Computed values

HfZrN₂ (P-6m2, No. 187) ((10-10) plane strained biaxially by +1.5%) was studied in DFT (r2SCAN), where its DOS near EF (about ±0.2 eV) equals 0.264 states/eV per atom.